Calculated properties

r2SCAN run on low quartz (silicon dioxide), copper interstitial next to substitutional carbon on the oxygen site (Cu_i–C_O), net spin 0 μB at charge +3 and 1 μB at charge +2, in a metastable form at charge +2 (remark: the same atoms are lower as another defect; a lower electronic state was found; the pair isn't bound at some charges; an unsure charge correction; such energies were too low in their lab check) finished: vertical emission energy if radiative (electron capture at charge +3) = 4.74 eV, vertical photoionization energy (hole release from charge +3) = 1.87 eV
RPBE//rev-vdW-DF2 run on reaction N2H4* → 2 NH2* on Ru(0001) precovered with 1.9 chd per nm², 1.59 nm² cell, chd: 1,3-cyclohexadiene (remark: the clean surface's cell may differ in width) finished: energy of the transition state less that on the clean surface, both relative to the gas = 0.54 eV
r2SCAN+rVV10 run on (011) face of the Pbca phase of HfO2, long axis a, with water at a chemical potential of -1.0 eV from a free molecule's energy at 0 K, lowest termination found (remark: this method missed its lab check) finished: surface energy = 1.24 J/m²
r2SCAN ΔSCF on r2SCAN+rVV10 geometries run on adsorbate-free Rh (111) facet, O atom (bonded to C and Ti, and to Rh of the surface; one of 3 alike) of intact adsorbed Ti(OMe)4, coverage 1.01 per nm² (remark: not checked against measurements) finished: core-level O 1s binding-energy shift (relative to O bonded to C and Ti in gaseous Ti(OMe)4, after adding the adsorbate-free surface's work function) = -0.98 eV, initial-state part of the O 1s shift (relative to O bonded to C and Ti in gaseous Ti(OMe)4, after adding the adsorbate-free surface's work function) = 1.57 eV, final-state (screening) part of the O 1s shift (relative to O bonded to C and Ti in gaseous Ti(OMe)4, after adding the adsorbate-free surface's work function) = -2.55 eV
rev-vdW-DF2 run on AlN(10-10), with one NH2 on each top Al and one H on each top N, band of the N-H stretch of hydrogen-bonded NH2 bonded to Al (one mode per cell) at the reacting site before the step N-H* + N-Hf(NH2)3* → (N)2Hf(NH2)2* + NH3 (earlier: HfCl4 binds at N-H and loses Cl as HCl, then NH3 replaces the grafted group's Cl with NH2, releasing HCl (three times)), 0.9 nm² cell finished: mean length of the stretching bonds = 1.030 Å
harmonic transition-state theory on r2SCAN+rVV10//rev-vdW-DF2 run on reaction MoCp2Cl2* → Mo(cyclo[CCHCHCHCH])CpCl2* + H* on Mo(110) precovered with 6.8 Cl per nm², 1.75 nm² cell (remark: the same calculation in rev-vdW-DF2 missed its lab check on clean surfaces' barriers; an adsorbed state may be short-lived; may be too fast, as any rise to the separated fragments isn't counted) finished: log10 of the forward rate constant in s⁻¹ (200 °C) = 5.5, log10 of the forward rate constant in s⁻¹ (300 °C) = 6.7, log10 of the forward rate constant in s⁻¹ (400 °C) = 7.5
r2SCAN on HSE06 geometries run on theta-Al2O3 (space group C2/m), Mg on Al's site, charge +1, spin 1, on the Al site with 6 O at a mean 1.93 Å, about Cs symmetry, nucleus: O with 3 Al at 1.77 to 1.87 Å, 2.62 Å from the atom with the most spin, mean of 2 alike (remark: in a test radical the isotropic part was over 25% off the all-electron value) finished: isotropic ¹⁷O hyperfine coupling a = -6.89 MHz, axial ¹⁷O hyperfine coupling b (A∥ = a + 2b) = -6.54 MHz
HSE06-D3(BJ)//r2SCAN+rVV10 run on dimerized Si(100)-(2×1) with one terminal Si-H bond per dimer atom, etch step (*Si)2(*SiH)Si• + Cl2(g) → (*Si)2(*SiH)SiCl + Cl(g) (the dangling bond taking Cl from Cl2), 1.18 nm² cell (remark: this method missed its lab check on barriers; its electronic state is in doubt; semilocal DFT tends to lower or remove radicals' barriers; without the halogen atom's spin-orbit coupling) finished: transition-state energy (relative to the separated reactants) = -0.08 eV
HSE06-D3(BJ)//r2SCAN+rVV10 run on amorphous Si2N2O terminated with 1.7 NH2, 3.4 OH and 3.4 NH groups per nm², etch step (*N)(*O)2Si(OH) + H2O(g) → (*O)2Si(OH)2 + *NH (H2O breaking the Si-N back bond), at the Si that starts bonded to O at 1.62, O at 1.63, O at 1.63 and N at 1.71 Å, whose 1.71 Å bond breaks, 1.18 nm² cell (remark: its edge-sharing tetrahedra may be unusually reactive; one patch of a glass that a learned potential made; one site of one small amorphous model; the surface is metastable, as it has a lower form) finished: calculated gap of the thin slab with its surface states (with the products adsorbed) = 5.11 eV
r2SCAN run on ZrSiO4 (space group I41/amd), vacancy of Si, net spin 0 μB at charge -2 and 1 μB at charge -3, in a metastable form at charge -2 (remark: one charge is never the lowest (negative U); a lower electronic state was found; such values missed their lab check) finished: relaxation energy (charge -2, from the geometry of charge -3) = 1.14 eV, relaxation energy (charge -3, from the geometry of charge -2) = 4.63 eV